DFT results

Ga7AsSb6 (space group Cm) / r²SCAN (remark: doubtful) / density of states within about 0.4 eV of the Fermi energy 0.024 states/eV per atom
Mo2ZrHfS8 (space group Pm) / r2SCAN+rVV10 (remark: doubtful) / density of states within about 0.4 eV of the Fermi energy 0.153 states/eV per atom
Nb5HfN6 (space group C2/m) / GGA-PBE / density of states within about 0.4 eV of the Fermi energy 0.370 states/eV per atom
Ti2ZrHfN4 (space group I-4m2), neutral Ti-site vacancy (V_Ti) (site 1 of 2), 32-atom simulation cell / r²SCAN / density of states within about 0.4 eV of the Fermi energy 0.350 states/eV per atom
CGe4Si7 (space group Cm), neutral Si-site vacancy (V_Si) (site 1 of 7), 36-atom simulation cell / r²SCAN / density of states within about 0.4 eV of the Fermi energy 0.165 states/eV per atom
delta3-MoN, substitutional Se on the N site (Se_N) (site 2 of 2), 4.17% Se-doped / GGA-PBEsol / density of states within about 0.4 eV of the Fermi energy 0.421 states/eV per atom
ordered ThSi0.5Ge0.5 (space group Pmc21) / r2SCAN+rVV10 / density of states within about 0.4 eV of the Fermi energy 0.564 states/eV per atom
orthorhombic W2C, substitutional B on the C site (B_C), 1 out of 8 / GGA-PBEsol / density of states within about 0.4 eV of the Fermi energy 0.457 states/eV per atom
Ti4TaMo2Al9 (space group Pmmm) / r2SCAN+rVV10 / density of states within about 0.4 eV of the Fermi energy 0.553 states/eV per atom
AlFe6AsN2 (space group I-42m), neutral Al on the Fe site (Al_Fe) (13-fold site), 40-atom simulation cell / r²SCAN / density of states within about 0.4 eV of the Fermi energy 0.684 states/eV per atom / spin polarisation of the electronic states near the Fermi level -41.41 % / total magnetic moment per cell 43.7 μB / highest spin magnetic moment among all atomic sites 2.025 μB
theta-TaN (space group P-6m2), substitutional O on the N site (O_N), 5.56% O-doped / WC / density of states within about 0.4 eV of the Fermi energy 0.072 states/eV per atom
Al4NiCoRh2 (space group P4/mmm), neutral Al on the Co site (Al_Co), 32-atom simulation cell / r²SCAN / density of states within about 0.4 eV of the Fermi energy 0.382 states/eV per atom / spin polarisation of the electronic states near the Fermi level 12.78 % / highest spin magnetic moment among all atomic sites 0.996 μB